{"formula": "gas-phase dissociation TeH(NHtBu)⁺ → Te(NHtBu)⁺ + H", "xc": "ωB97M-V//ωB97X-D3(BJ)", "remark": "not checked against measurements; a ground state's spin is unsure; spin-contaminated; the ion is at best metastable", "dissociation energy (T = 0 K) [eV]": 2.52}
{"formula": "gas-phase dissociation CrO2(OiPr)2⁺ → CrO2(OiPr)⁺ (rearranged) + OiPr", "xc": "ωB97M-V//ωB97X-D3(BJ)", "remark": "not checked against measurements; the double hybrid and the other functionals disagree; the ion is at best metastable", "dissociation energy (T = 0 K) [eV]": 1.59}